Simulation summary

Compound  Space group  Case  Method  Remark  Result
Si  -  N-Bi pair (N(i)–Bi(Si)), charge 0, Cs symmetry, local vibrational mode: the highest of 3  r2SCAN meta-GGA  -  isotope shift of the harmonic wavenumber (¹⁵N in place of ¹⁴N at the defect's N) -27.7 cm-1
4H-SiC  P63mc  As on Si's site next to Mg on Si's site, 4H polytype, charge +1, Cs symmetry, local vibrational mode: the 4th highest of 4, mostly of atoms other than the defect's Mg, in a phonon gap  r2SCAN meta-GGA  its lab check passed, but had no case like this  isotope shift of the harmonic wavenumber (²⁶Mg in place of ²⁴Mg at the defect's Mg) -0.8 cm-1